Simulation summary

r2SCAN+D3(BJ)-ATM gives a neutral interstitial hydrogen atom in Sc$_{2}$PBi (R$\bar{3}$m) (vs. pure elements, 28 atoms/cell) a defect formation enthalpy ΔH$_{f}$ of 0.71 eV. r2SCAN+rVV10 gives P substituting for Ti in tetragonal PbTiO3 (P4mm) (1 in 8) (remark: doubtful: it relaxed to a cell whose proportions differ from the given one's by over 8%) a total spin magnetic moment of the cell of 1 μ_B and a largest on-site spin moment of 0.148 μ_B. MS1 gives a (0001)-oriented surface of Pt$_{8}$Ag (P$\bar{3}$1m) (20.4 Å slab) a WF of 5.69 eV. HSE06 hybrid DFT predicts that a (110)-oriented surface of Rh$_{2}$Sn (Pnma) (10.0 Å slab) has a calculated energy gap of 0.00 eV. MACE-MPA-0+D3(BJ) (machine-learned potential) predicts that a neutral I-on-Bi antisite in YBiO2I2 (P4mm) (24-atom cell, from the pure elements) has a defect formation enthalpy ΔH$_{f}$ of 3.27 eV. CAM-B3LYP gives a ruthenium-on-indium substitution in wolframite-type indium vanadate (1/8 substitution) (remark: doubtful) a calculated largest spacing between adjacent energy levels near the Fermi level of 5.271 eV. HSE06 hybrid DFT gives DyNiSb$_{2}$ (P4/nmm) a density of electronic states g(E) within roughly 0.2 eV on either side of the Fermi level of 0.422 states/eV per atom, a degree of spin polarisation around E$_{F}$ of -8.32 % and a largest on-site spin moment of 5.057 μ_B. r2SCAN meta-GGA predicts that Fe substituting for Ta in Ta4N5 (I4/m) (1 in 16) has an energy of substitution of 2.32 eV. DFT (PBEsol) predicts that Pb substituting for Ba (11-fold site) in Ba2PN3 (P-1) (1 in 12) has an energy of substitution of 2.86 eV. DFT (PBEsol) gives MnRu3Ga2 (P2/m) a calculated energy gap of 0.00 eV. DFT (PBEsol) predicts that CuAgBiO$_{3}$ (Pc) has an arithmetic mean of the Voigt and Reuss shear moduli of 24.28 GPa, a Hill-averaged Young's modulus of 65.82 GPa, a Poisson's ratio ν$_{H}$ in the Hill approximation of 0.355, a polycrystalline longitudinal elastic wave velocity v$_{l}$ of 3.570 km/s, a transverse wave speed c$_{T}$ in a polycrystalline solid of 1.691 km/s and a Debye temperature (elastic) of 235.2 K. r2SCAN-L gives ordered CsMgZn$_{3}$As$_{1.5}$P$_{1.5}$ (C2) an electron effective mass of 0.25 m0. r2SCAN meta-GGA predicts that a (100)-oriented surface of ordered CdS$_{0.2}$Te$_{0.8}$ (I$\bar{4}$m2) (4.5 Å slab) has a surface energy per unit area of 0.25 J/m². r2SCAN meta-GGA predicts that V substituting for Ti in TiNbCo5Al (P4/mmm) (1 in 4) has an a-axis lattice constant of 3.808 angstrom, a lattice parameter c of 6.559 angstrom, an average of the 12 shortest interatomic distances from the doping site of 2.512 angstrom and a change in cell volume per atom of -0.486 %. r2SCAN+rVV10 predicts that a (10$\bar{1}$1)-oriented surface of Ta$_{7}$Cr$_{6}$ (R$\bar{3}$m) (4.2 Å slab) has a density of electronic states g(E) within roughly 0.2 eV on either side of the Fermi level of 1.222 states/eV per atom. DFT-LDA predicts that Ga substituting for Ge (site 2 of 2) in Ge2ZrTiO6 (R3m) (1 in 6) (remark: doubtful: the moment doesn't fit the electron count, so bands are partly filled on this k-mesh) has a total spin magnetic moment of the cell of 0.876 μ_B and a largest on-site spin moment of 0.338 μ_B. DFT (PBEsol) predicts that a (001)-oriented surface of YS$_{2}$ (yttrium disulfide) (P2$_{1}$/c) (3.9 Å slab) has an electron affinity of 3.80 eV. r2SCAN meta-GGA gives a neutral tin interstitial in Nb$_{4}$B$_{2}$SnP (P$\bar{6}$m2) (32-site supercell) a density of electronic states g(E) within roughly 0.4 eV on either side of the Fermi level of 0.423 states/eV per atom. PBEsol+D3 predicts that a silicon-on-arsenic substitution in K$_{2}$CaMgAs$_{2}$ (P$\bar{4}$m2) (1/8 substitution) (remark: doubtful: it includes the strain energy of another functional's geometry) has an energy of substitution of 2.71 eV. GW (G0W0 from r2SCAN) gives an antimony-on-tellurium substitution in KAuTe$_{2}$ (P4/mbm) (1/16 substitution) a calculated largest spacing between adjacent energy levels near the Fermi level of 0.931 eV and a calculated gap between the highest occupied and lowest unoccupied levels of 0.931 eV. r2SCAN meta-GGA gives a (110)-oriented surface of ordered LaIn$_{0.5}$Ga$_{0.5}$ (P4/mmm) (10.7 Å slab) a surface energy per unit area of 0.86 J/m². r2SCAN meta-GGA gives a (10$\bar{1}$1)-oriented surface of Pd$_{3}$Te$_{4}$ (R$\bar{3}$m) (10.5 Å slab) a ⟨d$_{NN}$⟩ of 2.615 angstrom, a slab thickness between the outermost nuclei of 9.952 angstrom and a shortest interatomic distance of 2.578 angstrom. r2SCAN meta-GGA predicts that MgScRhZn (F-43m) has a density of electronic states g(E) within roughly 0.2 eV on either side of the Fermi level of 0.545 states/eV per atom and a mean carrier speed at the Fermi energy of 6.266 10⁵ m/s. HSE06 hybrid DFT gives a neutral oxygen vacancy (next to 1 Sn and 1 Ti) in Ba$_{3}$Ti$_{2}$SnO$_{9}$ (P$\bar{3}$m1) (30-site supercell) a calculated largest spacing between adjacent energy levels near the Fermi level of 2.523 eV and a calculated gap between the highest occupied and lowest unoccupied levels of 2.523 eV.